Sc_W at the 71° mixed 1/2⟨111⟩ dislocation in tungsten (W) (Im-3m, #229) (1/2⟨111⟩(110) slip system, dislocation line along ⟨111⟩, one defect every 8.2 Å along the dislocation) was studied in PBEsol, where its distance between Sc and its closest neighboring atom at the core equals 2.75 Å, its net charge of Sc at the dislocation core from Löwdin population analysis equals 0.24 e, its separation between the most favourable binding site and the centre of the dislocation core equals 2.3 Å and its excess Voronoi volume of its most stable site in the clean dislocation core equals 13.0 %. Sc on Si's site at the Si core of the Lomer edge dislocation in SiC (F-43m) (Burgers vector 1/2⟨110⟩, line along ⟨110⟩, glide plane (001), core structure: 5/7 ring, one defect per 12.3 Å of line) was studied in r2SCAN (remark: the crystal between the cell's cores is strongly sheared), where its nearest-neighbor distance of Sc at the dislocation core, charge state -1 equals 2.15 Å, its Loewdin partial charge of the scandium atom at the dislocation core, for overall defect charge -1 equals 1.10 e, its distance from the dislocation core center to the most stable site, q = -1 equals 1.8 Å and its excess Voronoi volume, in the undecorated dislocation core, of the lowest-energy site for defect charge -1 equals 14.5 %.